We ran TASK on a near-interface V_Si at the polar faces of 4H-SiC under nitrided SiO2 (5.8 Å into the 4H-SiC from interface 1, the Si face, (0001), of 4H-SiC against nitrided SiO2, at a site bonded to 4 C) (remark: one site in one model; the defect moves or rebonds away from this site; the same calculation in HSE06 missed its lab check) and found that its transition level above valence band of 4H-SiC (0/-1) is 1.10 eV.

When interstitial oxygen close to the interface of Al2O3 with the (0001) face of 4H-SiC (Al2O3/4H-SiC(000-1) C-face interface 2, 5.2 Å into the amorphous Al2O3, neighbours 2 Al at q = 0 and 3 Al at q = -2) is calculated with TASK (remark: one site in one model; one charge is only metastable; its depth differs with its charge; the same calculation in HSE06 missed its lab check), the transition level above valence band of 4H-SiC (-1/-2) is -0.67 eV.